Simulation summary

Crystal; Symmetry; Method; Formation energy from the elements [eV/atom]; observed
HfPt4Sb4Ti2; #121; r2SCAN; -0.9; -
As4Ba3P2Sr3; #189; r2SCAN+rVV10; -1.3; -
Cs2I4InK; #10; r2SCAN+rVV10; -1.4; -
Sr2Au5Al5; Amm2; r2SCAN; -0.7; -
C9H10CuN6O; #2; r2SCAN+rVV10; 0.0; -
alpha-PtZr; -; r2SCAN; -1.2; formation enthalpy = -190 kJ/mol
AuH4LiRb2; #70; r2SCAN; -0.3; -
Ba4MgZn3; #123; r2SCAN; -0.1; -
Ca2GaPt; #11; r2SCAN; -0.8; -
Ca2Ge7Ni12; #174; r2SCAN; -0.4; -
C3Ge3Nb4W2; #15; r2SCAN; -0.4; -
IrMoSi; #62; r2SCAN; -0.6; -
Sr2Au3ZnIn4; P-4m2; r2SCAN; -0.6; -
InRh3; #139; r2SCAN; -0.2; -
Sc3NiSi2; Pnma; r2SCAN; -0.8; -
AgBiO3; #12; r2SCAN; -0.7; -
ClCuI; #2; r2SCAN+rVV10; -0.5; -
Ba2Ga7In; #115; r2SCAN; -0.5; -
INdS; #166; r2SCAN+rVV10; -2.1; -
CaMgP2Pd5; #123; r2SCAN; -0.8; -
GaInMnO4; #74; r2SCAN+U; -2.0; -
CsPSr; #129; r2SCAN+rVV10; -0.9; -
Br4SrTl2; #12; r2SCAN+rVV10; -1.5; -
Al3AuZr3; #63; r2SCAN; -0.5; -